1. Cs₂TaF₂Br₄ (space group C2/m, no. 12), V(F)× center, supercell of 36 atoms: r2SCAN meta-GGA mean outward shift of the defect site's first shell of neighbours 0.605 Å, largest shift of a host atom 0.609 Å
2. HfZrGe2 (space group R-3m), neutral Ge vacancy, 52-atom cell: r2SCAN meta-GGA mean outward shift of the defect site's first shell of neighbours 0.049 Å, largest shift of a host atom 0.054 Å
3. GeSi₃ (space group Cmcm, no. 63), V(Ge)× center, 32-atom supercell at +2.4% (010) epitaxial strain: DFT (PBEsol) mean outward shift of the defect site's first shell of neighbours -0.151 Å, largest shift of a host atom 0.197 Å
4. CrRh₇ (space group Fm3̄m, no. 225), V(Cr)× center, supercell of 32 atoms: r2SCAN meta-GGA mean outward shift of the defect site's first shell of neighbours -0.007 Å, largest shift of a host atom 0.007 Å
5. Mo₃Si₄ (space group I4/mmm, no. 139), V(Si)× center (10-fold site), supercell of 35 atoms: r2SCAN meta-GGA mean outward shift of the defect site's first shell of neighbours -0.018 Å, largest shift of a host atom 0.173 Å
6. Zr₂IrPtSi₂ (space group Pmn2₁, no. 31), Zr(Ir)× center, supercell of 24 atoms: r2SCAN meta-GGA (remark: doubtful: the result may have an error that comes from the set-up or the analysis) mean outward shift of the defect site's first shell of neighbours 0.133 Å
7. Na₆S₂O₉ (space group I4/mmm, no. 139), V(S)× center, supercell of 34 atoms: HSE06 hybrid DFT mean outward shift of the defect site's first shell of neighbours -0.214 Å, largest shift of a host atom 0.215 Å
8. Pb₄Cd₃SeTe₆ (space group P1̄, no. 2), Te(Pb)× center (next to 1 Se and 5 Te), supercell of 28 atoms: r2SCAN meta-GGA mean outward shift of the defect site's first shell of neighbours 0.014 Å, largest shift of a host atom 0.491 Å
9. InGaSb₂ (space group R3m, no. 160), Ga(In)× center (site 2 of 2), supercell of 32 atoms: r2SCAN meta-GGA mean outward shift of the defect site's first shell of neighbours -0.119 Å, largest shift of a host atom 0.159 Å
10. GaAlP2 (space group P2/m), neutral P-on-Ga antisite, 48-atom cell: r2SCAN meta-GGA mean outward shift of the defect site's first shell of neighbours 0.018 Å, largest shift of a host atom 0.065 Å
11. Ga₂PbBr₆ (space group R3, no. 146), Pb(Ga)× center (site 1 of 2), supercell of 36 atoms: r²SCAN+D3(BJ) mean outward shift of the defect site's first shell of neighbours -0.117 Å, largest shift of a host atom 0.591 Å
12. CuI3 (space group P-1), neutral I-on-Cu antisite, 32-atom cell: r2SCAN meta-GGA mean outward shift of the defect site's first shell of neighbours 0.480 Å, largest shift of a host atom 1.011 Å